Calculated properties

[MACE-MPA-0 (machine-learned potential)] tetragonal Y3Si6N11 (P4bm, No. 100), -1% biaxial strain in the (001) plane: energy relative to the unstrained cell = 2.752 meV/atom, mean in-plane stress, positive in tension = -3.710 GPa
[GFN1-xTB (tight binding)] tetragonal ordered Sn0.5Ge0.25Si0.25 (P-4m2, No. 115): volume = 27.9 Å³/atom
[vdW-DF-C09] trigonal Cr2NbMoN4 (P3m1, No. 156), +1.5% biaxial strain in the (0001) plane: density of states within about 0.2 eV of the Fermi level = 0.503 states/eV per atom
[PBE] orthorhombic VW (Cmmm, No. 65): lattice constant a = 3.100 Å, lattice constant b = 4.447 Å, lattice constant c = 4.307 Å, density = 13.13 g/cm³, mean distance to the nearest neighbour = 2.653 Å